At the r2SCAN meta-GGA level, Ga substituting for Sn in Mg2SnSe3 [Immm] (1 in 5) shows a substitution energy of 0.01 eV. At the SevenNet-0+D3(BJ) (machine-learned potential) level, a freestanding sheet of Sn2GeSe6 [P-31m, no. 162] (2 layers) shows a cleavage energy Ecl of 0.30 J/m^2.